First-principles data

Crystal, Space group, Theory, Bulk modulus K [GPa]
HgZn2O3, No. 43, DFT-r2SCAN, 127